DFT-HSE06 gives W occupying one In site near the interface between (001)-oriented bixbyite In2O3 and an amorphous Al2O3 overlayer (in the bixbyite In2O3 region, d = 6.6 Å from interface 1) (remark: one site in one model; shallow levels aren't counted) an energetically favored charge state for a Fermi energy at the top of the bixbyite In2O3 valence band of 3 e and a stable charge state with the Fermi level at the conduction band minimum of bixbyite In2O3 of 2 e.